Computed values

- orthorhombic Cd5ZnSTe5 (Pmm2, No. 25), neutral S self-interstitial, 24 atoms per supercell, pure elements as reference: PET-OMat-S (machine-learned potential) energy of formation 0.9 eV
- trigonal NbSn3S7Se (P3m1, No. 156): v2-sregTM N(E) within ~0.4 eV of EF 0.192 states/eV per atom
- orthorhombic LaScNi10 (Pmmm, No. 47), neutral interstitial C atom, 24-atom supercell: r2SCAN+rVV10 N(E) within ~0.4 eV of EF 0.867 states/eV per atom, spin polarization near EF -40.52 %, total magnetic moment per cell 5.77 Bohr magnetons, maximum local spin moment 0.522 Bohr magnetons
- tetragonal Ru2Ge3 (P-4c2, No. 116), Mg dopant on a Ru site (site 1 of 3), 1/16 substitution: r2SCAN+D3(BJ)-ATM (remark: doubtful: it includes the strain energy of another functional's geometry) ΔE_sub 2.8 eV
- hexagonal LaZrNi4Ga2 (P-6m2, No. 187), Sn dopant on a Ga site, 1/8 substitution: PBEsol ΔE_sub 0.3 eV
- L10 NiPt, Cr dopant on a Ni site, 1/16 substitution: PBEsol N(E) within ~0.4 eV of EF 1.510 states/eV per atom, spin polarization near EF -22.71 %, total magnetic moment per cell 14.18 Bohr magnetons, maximum local spin moment 1.521 Bohr magnetons
- orthorhombic Fe5SbAs3 (Imm2, No. 44): r2SCAN theoretical VBM–CBM gap 0.0 eV
- hexagonal EuAgP (P6_3/mmc, No. 194), Bi dopant on a P site, 1/8 substitution: r2SCAN N(E) within ~0.4 eV of EF 1.890 states/eV per atom, spin polarization near EF 99.01 %, total magnetic moment per cell 56 Bohr magnetons, maximum local spin moment 6.911 Bohr magnetons
- pyrite-type SnO2 (Pa-3, No. 205), Co dopant on a Sn site, 1/8 substitution: r2SCAN ΔE_sub 4.2 eV
- InGa2AlN2P2 (P1): MACE-MPA-0 (machine-learned potential) formation energy -0.3 eV/atom
- tetragonal Ti3VCo4 (110) surface (P4/mmm, No. 123), 6.2 Å thick: r2SCAN (remark: doubtful) total magnetic moment per atom 0.1 μ_B/atom
- RuB, (11-20) surface slab, with a thickness of about 7 Å: PBEsol N(E) within ~0.2 eV of EF 0.562 states/eV per atom